Simulation summary

We ran PBE+D3(BJ) on In4AlGaSe3S3 (Cm) (+2% biaxial strain in the (001) plane) and found that its a is 11.51 Å, its length of lattice vector b is 3.981 Å, its lattice constant c is 13.16 Å, its crystal density is 5.233 g/cm^3, its average nearest-neighbor distance ⟨dNN⟩ is 2.557 Å and its shortest Se–neighbor distance in the first coordination shell is 2.642 Å. We ran DFT-PBEsol on YScGaN3 (Cm) (+1.5% biaxial strain in the (001) plane) and found that its a is 14.39 Å, its length of lattice vector b is 3.273 Å, its lattice constant c is 6.347 Å, its crystal density is 5.635 g/cm^3, its average nearest-neighbor distance ⟨dNN⟩ is 2.161 Å and its shortest N–neighbor distance in the first coordination shell is 2.021 Å. When orthorhombic Tm3V2Fe2 (Pbcm) is calculated with DFT-PBE, the a is 5.740 Å, the length of lattice vector b is 7.199 Å and the lattice constant c is 13.19 Å. When orthorhombic TiWAl (Fmm2) (uniaxial strain ε = -2.4% along [010]) is calculated with DFT-PBEsol, the a is 4.626 Å, the length of lattice vector b is 13.63 Å, the lattice constant c is 8.834 Å, the crystal density is 9.256 g/cm^3, the average nearest-neighbor distance ⟨dNN⟩ is 2.653 Å and the shortest Ti–neighbor distance in the first coordination shell is 2.656 Å. When trigonal In6PAs3Sb2 (P3m1) (-1.2% (0001) biaxial strain) is calculated with DFT-PBE, the a is 4.387 Å, the lattice constant c is 21.95 Å, the crystal density is 5.393 g/cm^3, the average nearest-neighbor distance ⟨dNN⟩ is 2.680 Å, the shortest As–neighbor distance in the first coordination shell is 2.673 Å and the maximum distance from As to its first-shell neighbors is 2.681 Å. When orthorhombic TiMo2CrB4 (Amm2) (+1% (100) biaxial strain) is calculated with DFT-PBE, the a is 6.051 Å, the length of lattice vector b is 3.150 Å, the lattice constant c is 8.415 Å, the crystal density is 6.937 g/cm^3, the average nearest-neighbor distance ⟨dNN⟩ is 2.049 Å and the shortest Mo–neighbor distance in the first coordination shell is 2.292 Å. When orthorhombic EuRhGaAl3 (Pmma) is calculated with PBE+U, the a is 7.806 Å, the length of lattice vector b is 4.140 Å and the lattice constant c is 7.145 Å. When trigonal BaZnO2 (P3121) is calculated with DFT-PBEsol, the a is 5.864 Å, the lattice constant c is 6.699 Å, the crystal density is 5.861 g/cm^3 and the average nearest-neighbor distance ⟨dNN⟩ is 2.100 Å. In the lab, it shows a = 5.886 Å (hexagonal, distorted low-quartz type).